| Formula | Space group | Theory | Remark | Result | experiment |
|---|---|---|---|---|---|
| ordered IrGa0.8Al0.2 | P4/mmm | DFT (r2SCAN) | metallic, and in good metals electrons carry most of the heat | bulk over shear modulus 4.56; longitudinal sound speed 4.54 km/s; transverse sound speed 1.87 km/s; mean sound speed 2.12 km/s; Debye temperature 263 K; minimum lattice thermal conductivity 0.80 W/(m K) | - |
| Zr3Te4S2 | P3m1 | r2SCAN+rVV10 | - | wavelength (dip in reflectance) 440 nm; reflectance (dip in reflectance) 25 % | - |
| Mn7F18 | P-1 | hybrid DFT (HSE06) | - | sizes of the largest moments within atomic spheres (Mn) 4.16 μB | - |
| Mg7Sn5 | C2/m | DFT (r2SCAN) | - | mean Bader charge (Mg) 1.49 e; mean Bader charge (Sn) -2.08 e | - |
| Mn6NiRh | P4/mmm | DFT (r2SCAN) | - | nearest neighbours (Mn–Mn) 2.62 Å; nearest neighbours (Mn–Ni) 2.62 Å; nearest neighbours (Mn–Rh) 2.69 Å | - |
| BaPd2F6 | I4/mmm | DFT (r2SCAN) | - | distance to the next valence band of its spin 0.31 eV | - |
| RaAg2GeSe4 | I222 | r2SCAN+rVV10 | - | mean Bader charge (Ag) 0.28 e; mean Bader charge (Ra) 1.52 e; mean Bader charge (Ge) 1.05 e; mean Bader charge (Se) -0.78 e | - |
| Zr5Co2Pt | I4/mcm | DFT (r2SCAN) | - | nearest neighbours (Co–Co) 2.55 Å; nearest neighbours (Zr–Co) 2.66 Å; nearest neighbours (Zr–Pt) 2.90 Å | - |
| BaCuO2 | Cmcm | DFT (r2SCAN) | - | bulk modulus 88 GPa | BaCuO2 (Im-3m): bulk modulus 114 GPa |
| CaMg3Au | P21/m | DFT (r2SCAN) | - | interband ε2 (3 eV) 5.4; interband ε2 (5 eV) 2.1 | - |
| MgTiIr2 | P4/mmm | DFT (r2SCAN) | - | states at the Fermi level per eV per atom of its element (Ti 3d) 0.11; states at the Fermi level per eV per atom of its element (Ir 5d) 0.22 | - |
| Cs2AgHgCl5 | Cmc21 | r2SCAN+rVV10 | - | volume 31.5 Å³ per atom | - |